A neutral native N interstitial (N_i) in scandium indium nitride Sc5InN6 [#47] (supercell size: 48 atoms) was studied in SCAN+rVV10, where its net spin moment of the cell equals 1 μB and its largest spin moment on one atom equals 0.262 μB.

Ni substituting for N in CN [Pnnm] (1 in 24) was studied in r²SCAN+rVV10, where its net spin moment of the cell equals 1 μB and its largest spin moment on one atom equals 0.279 μB.

Within DFT-LDA, Ge-site Ru (Ru_Ge) in rutile germanium(IV) oxide (site fraction 1/16) is found to have a net spin moment of the cell of 2 μB and a largest spin moment on one atom of 1.331 μB.

Zn-site Co (Co_Zn) in lithium niobate-type zinc metagermanate (site fraction 1/8) was studied in r²SCAN+rVV10, where its net spin moment of the cell equals 3 μB and its largest spin moment on one atom equals 2.514 μB.

N-site C (C_N) (next to 4 B) in AlBN2 [#21] (in-plane biaxial strain of +3%, (110) orientation (pseudocubic {100}), 1-in-16 substitution) was studied in revTPSS, where its net spin moment of the cell equals 1 μB and its largest spin moment on one atom equals 0.234 μB.

Within DD-RSH-CAM, a neutral Ag vacancy in AgVF6 [C2/m] (32-atom cell) is found to have a net spin moment of the cell of 1 μB.

Cr-site Ti (Ti_Cr) in a sheet of chromic iodide (CrI3) (site fraction 1/8) was studied in DFT (PBEsol), where its net spin moment of the cell equals 22 μB and its largest spin moment on one atom equals 3.040 μB.

Within HSE03, a neutral Mo-on-Ag antisite (Mo_Ag) in a sheet of silver molybdenum bromide Ag2MoBr6 (supercell size: 36 atoms) is found to have a net spin moment of the cell of 13 μB and a largest spin moment on one atom of 2.467 μB.

A neutral Ag vacancy in Rb5AgO2Te [P4/mmm] (36-atom cell) was studied in DFT (PBEsol), where its net spin moment of the cell equals 1 μB and its largest spin moment on one atom equals 0.362 μB.

Within WC, a neutral Al-on-P antisite (Al_P) (next to 3 Al and 1 Ga) in GaAl3P3As [#6] (supercell size: 32 atoms) (remark: doubtful: the moment doesn't fit the electron count, so bands are partly filled on this k-mesh) is found to have a net spin moment of the cell of 1.488 μB and a largest spin moment on one atom of 0.464 μB.

Neutral Li in an interstitial position (Li_i) in calcium magnesium zinc oxide CaMg6ZnO8 [#123] (supercell size: 32 atoms) was studied in HLE17 (remark: doubtful), where its net spin moment of the cell equals 0.111 μB and its largest spin moment on one atom equals 0.041 μB.

As-site Ge (Ge_As) in lanthanum orthoarsenate (LaAsO4) [#88] (site fraction 1/4) was studied in r2SCAN meta-GGA, where its net spin moment of the cell equals 1 μB and its largest spin moment on one atom equals 0.173 μB.

Within r2SCAN meta-GGA, Co-site As (As_Co) in Mn-Co-Al compound Mn2CoAl [#216] (site fraction 1/8) (remark: doubtful: the run may have ended in a false, metastable or unconverged electronic or spin state) is found to have a net spin moment of the cell of 69.94 μB and a largest spin moment on one atom of 3.909 μB.

Within AM05, Ni-site Pt (Pt_Ni) (site 2 of 3) in barium nickel oxide Ba6Ni5O15 [#155] (site fraction 1/5) is found to have a net spin moment of the cell of 2 μB and a largest spin moment on one atom of 1.464 μB.

Within DFT (PBEsol), Cd-site Ni (Ni_Cd) in zinc-blende cadmium monosulfide [#216] (site fraction 1/16) is found to have a net spin moment of the cell of 2 μB and a largest spin moment on one atom of 1.181 μB.

Cr substituting for Ag in Ag2ZnSnS4 [I-42m] (10% Cr) was studied in AM05 (remark: doubtful: the moment doesn't fit the electron count, so bands are partly filled on this k-mesh), where its net spin moment of the cell equals 4.751 μB and its largest spin moment on one atom equals 3.714 μB.

Within r2SCAN meta-GGA, Te-site Cl (Cl_Te) (site 2 of 6) in beryllium cadmium zinc telluride Be3CdZn2Te6 [#156] (site fraction 1/24) (remark: doubtful: the moment doesn't fit the electron count, so bands are partly filled on this k-mesh) is found to have a net spin moment of the cell of 0.556 μB and a largest spin moment on one atom of 0.055 μB.

F-site O (O_F) (site 1 of 5) in sodium hafnium vanadium fluoride NaHf2VF11 [#12] (site fraction 1/22) was studied in DFT (PBEsol), where its net spin moment of the cell equals 5 μB and its largest spin moment on one atom equals 1.990 μB.

A neutral Ti vacancy (V_Ti) in copper titanium telluride Cu4TiTe4 [#121] (supercell size: 36 atoms) was studied in r2SCAN meta-GGA (remark: doubtful: the moment doesn't fit the electron count, so bands are partly filled on this k-mesh), where its net spin moment of the cell equals 0.767 μB and its largest spin moment on one atom equals 0.070 μB.

Within r2SCAN meta-GGA, O-site F (F_O) in francium nickel oxide Fr2NiO2 [#139] (site fraction 1/10) is found to have a net spin moment of the cell of 9 μB and a largest spin moment on one atom of 1.302 μB.

Within r²SCAN+rVV10, Ge-site Nb (Nb_Ge) in alpha-germanium(II) sulfide (site fraction 1/16) is found to have a net spin moment of the cell of 3 μB and a largest spin moment on one atom of 1.693 μB.

Ra-site K (K_Ra) in radium zirconium tin oxide Ra2ZrSnO6 [#225] (site fraction 1/8) was studied in TASK (remark: doubtful), where its net spin moment of the cell equals 1 μB.

Si substituting for In (6-fold site) in CaMnIn4Se8 [R3m] (1 in 8) was studied in HSE03, where its net spin moment of the cell equals 9.59 μB and its largest spin moment on one atom equals 4.498 μB.

Within HSE06 hybrid DFT, O-site Se (Se_O) in vanadium(IV) oxide(R) (doped with 12.5% selenium) is found to have a net spin moment of the cell of 4 μB and a largest spin moment on one atom of 1.119 μB.